Crystal, Space group, Case, Functional, Computed lowest direct band-gap energy E_dir [eV], observed
PbCaZr₂O₆, Cmmm, -, HSEsol, 4.093, -
NaCl-type lithium iodide, -, P = 3 GPa, HSE, 5.715, LiI (Fm-3m) at ambient pressure: band gap = 6.0 eV